Crystal; Space group; Case; Theory; Remark; Result
Ge₂SeTe; R3m, #160; 2D sheet, 1 layer; DFT-HSE06; -; computed smallest direct gap 1.658 eV
TbNi₄Au; F-43m, #216; Ni_Au[0], 24-atom cell, from the pure elements; DFT-r2SCAN; -; ΔEf 1.1 eV
Ca₂RuGa₃; P6₃/mmc, #194; (10-10) surface, 14.2 Å film; DFT-PBEsol; -; DOS within ~0.2 eV of EF 0.589 states/eV per atom
Ir2InGa; P4/mmm; -; DFT-r2SCAN; -; atomic volume 15 A^3/atom
NaHgSe; C2/m, #12; (010) surface, 5.4 Å film; HSE12; -; ionisation energy 5.5 eV
Hg4Sr3ZnO8; R-3m; -; r²SCAN+D3(BJ); -; conduction-band effective mass 0.58 m_e
BaPtNiAl₅; Imm2, #44; -; SevenNet-0 (machine-learned potential); -; lowest Γ-point phonon frequency excluding acoustic modes (imaginary reported as negative) 23.33 cm-1
La₅Ag₃; P4/mmm, #123; (110) surface, 13.3 Å film; DFT-HSE06; -; work function 2.8 eV
hexagonal YGaO₃; P6₃cm, #185; C_Ga, 1 in 6; r²SCAN+rVV10; -; substitution energy E_sub 5.9 eV
CsLiCdO₂; P-1, #2; -; SCAN+rVV10; -; computed smallest direct gap 2.034 eV
Zr3C2Si; P63/mmc; neutral Si vacancy, 36-atom cell; DFT-PBEsol; -; DOS within ~0.4 eV of EF 0.316 states/eV per atom
HfNi₂Ga; Fm-3m, #225; (110) surface, 8.5 Å film; AM05; -; work function 3.7 eV
Hf₂Nb₄CN₅; P3m1, #156; V_N[0] (site 4 of 5), 48-atom cell, from the pure elements; DFT-PBEsol; -; ΔEf 3.0 eV
CaAg₂Ga; Pnma, #62; (100) surface, 3.9 Å film; MS-B86bl; -; work function 2.6 eV
NpPd₃; Pm-3m, #221; V_Np[0], 32-atom cell, Pd-rich; DFT-r2SCAN; doubtful: it includes the strain energy of another functional's geometry; ΔEf 0.0 eV
WSSe; Pmma, #51; 2D sheet, 4 layers; r²SCAN+D3(BJ); -; EA 4.0 eV